According to BLYP, the H_i× defect in YWO4 (space group C2/c, monoclinic) (24-atom supercell, elemental reference states) (remark: doubtful: it includes the strain energy of another functional's geometry) has a formation energy of 0.7 eV.

At the r2SCAN+D3(BJ)-ATM level, the V_N× defect (next to 4 In and 2 Sc) in ScInN2 (space group C2/c, monoclinic) (32-atom supercell, elemental reference states) shows a formation energy of 2.8 eV.

According to PBEsol+D3, the B_Ga× defect in GaBP2 (space group Pmc2_1, orthorhombic) (32-atom supercell, elemental reference states) (remark: doubtful: it includes the strain energy of another functional's geometry) has a formation energy of 0.5 eV.

According to PET-OMAD-S (machine-learned potential), a neutral Mo vacancy in a sheet of NbMoSe4 (36-atom cell, from the pure elements) has a formation energy of 5.2 eV.

At the GGA-PBEsol level, the V_Sn× defect in CsSnF2Br (space group Cm, monoclinic) (35-atom supercell, elemental reference states) shows a formation energy of 0.8 eV.

According to HSE, a neutral O vacancy (next to 1 Fe and 1 Ta) in K3Ta2FeO9 (space group P-3m1) (30-atom cell, from the pure elements) (remark: doubtful: it includes the strain energy of another functional's geometry) has a formation energy of -0.9 eV.

At the SevenNet-l3i5 (machine-learned potential) level, the V_N× defect in Ti4SnBiN2 (space group P-6m2, hexagonal) (32-atom supercell, elemental reference states) shows a formation energy of 3.8 eV.

According to r²SCAN, the V_Ni× defect in PdNi2Se2 (space group C2/m, monoclinic) (40-atom supercell, elemental reference states) has a formation energy of 0.5 eV.